DFT results

r2SCAN + Landauer transport predicts that scandium at the (110) twist boundary (Σ3) of bcc molybdenum (substitutional (Mo replaced), solute loading 4.75 atoms per nm²) (remark: this method missed its lab check on pure metals' clean boundaries; the solute hardly binds there; the solute's site lies off the boundary plane; the solute changed the boundary's structure; may not be converged) has a ΔRA relative to the clean boundary of 0.389 fΩ m², a RA product of 1.15 fΩ m², a mean reflection coefficient for electrons of 57.1 % and an area-normalised Landauer conductance, G/A of 0.4966 ×10¹⁵ S/m².
PBEsol with spin–orbit coupling + Landauer transport gives Si at the Σ9 (114)[1-10] symmetric tilt grain boundary in bcc W (substitutional (W replaced), solute loading 4.69 atoms per nm²) (remark: the same calculation in r2SCAN missed its lab check on pure metals' clean boundaries; may not be converged) a ΔRA relative to the clean boundary of 0.81 fΩ m², a RA product of 2.40 fΩ m², a mean reflection coefficient for electrons of 66.0 % and an area-normalised Landauer conductance, G/A of 0.2745 ×10¹⁵ S/m².
r2SCAN + Landauer transport predicts that Mo solute at the (11-21)[1-100] STGB in hcp Ru (substitutional (Ru replaced), solute loading 1.19 atoms per nm²) (remark: this method missed its lab check on pure metals' clean boundaries; may not be converged) has a ΔRA relative to the clean boundary of 0.031 fΩ m², a RA product of 0.427 fΩ m², a mean reflection coefficient for electrons of 40.1 % and an area-normalised Landauer conductance, G/A of 0.9386 ×10¹⁵ S/m².
LAK + Landauer transport gives Mo in fcc Ir (at the Σ3 (112)[1-10] STGB) (substitutional (Ir replaced), solute loading 5.52 atoms per nm²) (remark: the same calculation in r2SCAN missed its lab check on pure metals' clean boundaries; the solute hardly binds there; the solute's site lies off the boundary plane; may not be converged) a ΔRA relative to the clean boundary of 0.233 fΩ m², a RA product of 0.836 fΩ m², a mean reflection coefficient for electrons of 62.2 % and an area-normalised Landauer conductance, G/A of 0.7438 ×10¹⁵ S/m².